| Compound | Case | Method | Remark | Result |
|---|---|---|---|---|
| α-cristobalite SiO2(101) with 2.4 OSiMe3 and 2.4 OH per nm² | band of the Hf-Cl stretch of Cl bonded to Hf (2 modes per cell) at the reacting site after the step O-H* + HfCl4 → O-HfCl3* + HCl, 1.6 nm² cell | PBEsol | one of several forms of this termination; the product may have lower forms | avg. bond length (stretching bonds) 2.317 Å |
| NH2/NH-terminated β-Si3N4(0001) (6.0 NH2 nm⁻², 6.0 NH nm⁻²) | band of the Si-N stretch of NH2 bonded to Si (mixed with the Si-N stretch of NH2 bonded to Hf and Si; 2 modes per cell) at the reacting site before the step N-HfCl2(NH2)* + NH3 → N-HfCl(NH2)2* + HCl (earlier: HfCl4 binds at N-H and loses Cl as HCl, then NH3 replaces the grafted group's Cl with NH2, releasing HCl), 1.5 nm² cell | r²SCAN+rVV10 | - | avg. bond length (stretching bonds) 1.738 Å; Cartesian interatomic force constant along the bond 18.5 eV/Å² |
| (0001)-oriented α-Al2O3 with a hydroxylated surface (15.3 bridging OH sites/nm²) | band of the symmetric Mo-F stretch of F bonded to Mo (one mode per cell) at the reacting site after the step O-MoF5* + H2O → O-MoF4(OH)* + HF (earlier: MoF6 binds at O-H and loses F as HF), 1.4 nm² cell | PBEsol | the product may have lower forms | avg. bond length (stretching bonds) 1.895 Å |